DFT results

- YAlSe₃ (space group No. 156): MACE-MPA-0+D3(BJ) (machine-learned potential) heat of formation -1.31 eV/atom